Computed values

We ran MS-PBEl on a neutral Ti vacancy (site 2 of 2) in ZrTi2VN4 (F222) (32-atom cell, from the pure elements) (remark: doubtful: it includes the strain energy of another functional's geometry) and found that its E_form is 2.6 eV.